DFT results

crystal, case, functional, remark, initial-state ΔBE(O 1s) vs. the O mean in the defect-free film [eV], "O 1s binding energy shift in the initial-state approximation, relative to the same atom without the defect [eV]"
amorphous In-Zn-O with In:Zn = 1:2, "O atom (neighbours Zn at 1.95 Å (which has 5 O), Zn at 1.95 Å (4 O), Zn at 2.01 Å (5 O), In at 2.11 Å (5 O); 3.52 Å from the defect) at an O vacancy holding one H (charge +1; as H on metal; the missing O was bonded to 1 In and 3 Zn; nearest metals Zn at 1.7 Å, Zn at 2.0 Å, Zn at 2.3 Å, In at 2.8 Å and In at 3.1 Å)", r2SCAN, "not checked against measurements; a learned potential made the glass; includes a lasting rearrangement of the glass; without the cell's charged background, about 0.2 eV higher per unit of positive charge; with the core hole its sign may differ", 0.17, -0.28